Simulation summary

Crystal	Symmetry	Theory	Remark	Relative energy vs. the sphalerite-type polymorph [meV atom⁻¹]
mercury(II) selenide (HgSe)	P6$_3$/mmc	LDA	doubtful: it includes the strain energy of another functional's geometry	147.9
GaP	I-4m2	GFN1-xTB (tight binding)	-	430.1